Computed values

Calculations on a sheet of TaSeTe (P3m1) (1 layer) with HSE06+D3(BJ) yield a D(E) averaged from about 0.2 eV below to about 0.2 eV above EF of 0.595 states/eV per atom.
Calculations on MnSnSe4 (P2/m) with PBEsol+SOC yield a D(E) averaged from about 0.2 eV below to about 0.2 eV above EF of 0.255 states/eV per atom, a largest atomic spin magnetic moment of 2.996 μ_B and a max. abs. orbital moment on a single atom of 0.038 μ_B.
Calculations on Mg5ZnGa4(110) surface (P4/mmm) (7.0 Å film) with DFT-r2SCAN (remark: doubtful) yield a D(E) averaged from about 0.2 eV below to about 0.2 eV above EF of 0.349 states/eV per atom.
Calculations on a (101) film of PtIn2 (about 11 Å thick, with Ga for the outermost In) with DFT-HSE06 (remark: doubtful) yield a D(E) averaged from about 0.2 eV below to about 0.2 eV above EF of 0.386 states/eV per atom.
Calculations on the (0001) surface of Ti4Mo3 (R-3m) (12.8 Å film) with r2SCAN+SOC yield a D(E) averaged from about 0.2 eV below to about 0.2 eV above EF of 1.413 states/eV per atom.
Calculations on Ir2Rh7(11-20) surface (P-31m) (7.0 Å film) with DFT (LDA) (remark: doubtful) yield a D(E) averaged from about 0.2 eV below to about 0.2 eV above EF of 1.568 states/eV per atom.
Calculations on a film with its surfaces parallel to the (110) planes of PtAg3Zn4 (about 8 Å thick) with DFT-HSE06 yield a D(E) averaged from about 0.2 eV below to about 0.2 eV above EF of 0.291 states/eV per atom.
Calculations on TiTa2NbC4 (P4mm) with BEEF-vdW yield a D(E) averaged from about 0.2 eV below to about 0.2 eV above EF of 0.344 states/eV per atom.